Computed values

Crystal & Symmetry & Theory & Remark & Energy of mixing from Ca2InGaN2 and Ca2InGaP2 in the P4mm structure [meV/atom] \\
\hline
Ca2InGaPN & No. 44 & AM05 & doubtful: it includes the strain energy of another functional's geometry & 93.55 \\